compound & symmetry & case & method & calculated band gap [eV] \\
\hline
WCo2Pt & I-4m2 & (100) surface, 5.5 Å film & HSE06 & 0.00 \\
AlPtTa & F-43m, cubic & - & PBEsol & 0.56 \\
Al$_{3}$Cu$_{4}$Ir$_{3}$ & P2/m, monoclinic & (1 0 0) face, 5.6 Å thick film & HSE06 & 0.00 \\
Cs$_{2}$NaO$_{4}$V & P2$_{1}$/m, monoclinic & (0 1 0) face, 6.1 Å thick film & HSE03+SOC & 4.54 \\
orthorhombic GeMnNi & Pnma, orthorhombic & - & LDA & 0.00 \\
BeP$_{2}$Rb$_{4}$ & - & (11-20) thin film, ca. 9 Å thick, in the ordered crystal's own setting & HSEsol & 0.83 \\
FH$_{3}$Mg$_{8}$N$_{4}$ & R-3m, rhombohedral & - & HSE06 & 1.76 \\
LaO$_{4}$Y & Cm, monoclinic & (0 1 0) face, 5.9 Å thick film & EV93 & 1.86 \\
Sr4SbAsBr2 & P21/m & - & r²SCAN & 1.34 \\
NiSbAs & Pmn21 & (010) surface, 9.8 Å film & HSE03+SOC & 0.00 \\
Hf$_{2}$Rh$_{4}$ScZn & R-3m, rhombohedral & - & HSE12s & 0.00 \\
Sb$_{4}$V$_{5}$ & I4/m, tetragonal & (1 1 0) face, 13.8 Å thick film & HSE06 & 0.00 \\
Fe$_{3}$Mn$_{3}$Ni$_{4}$ & P4/mmm, tetragonal & (1 1 0) face, 3.5 Å thick film & HISS & 0.00 \\
Cu3Ru3Ir2 & P-3m1 & - & LDA (VWN) & 0.00 \\
MoSTe & Pmmn, orthorhombic & 2D sheet, 1-layer-thick film & sX-LDA & 1.44 \\
MgS & Cmc2$_{1}$, orthorhombic & - & evGW@r²SCAN & 5.75 \\
Ag$_{2}$CuMg & Fm-3m, cubic & (1 1 0) face, 8.9 Å thick film & HSE06 & 0.00 \\
Mo$_{2}$TaW & Immm, orthorhombic & - & PBEsol+DMFT & 0.00 \\
AgAl$_{2}$CuTe$_{4}$ & I-4, tetragonal & - & HSE06 & 2.12 \\
BiCuZn & Cmcm, orthorhombic & - & HSE06+D3(BJ) & 0.00 \\
Mg2GaAl2InO8 & Cm & - & r²SCAN & 3.22 \\
IrTi & - & (010) thin film, ~8 Å slab cut parallel to the {110} planes of the tetragonal parent structure & HSE06 & 0.00 \\
BeCl$_{3}$Rb & Cmc2$_{1}$, orthorhombic & (0 1 0) face, 13.7 Å thick film & HSE06 & 6.39 \\
Ga$_{2}$YZn$_{2}$ & P4/nmm, tetragonal & - & HSE12s & 0.00 \\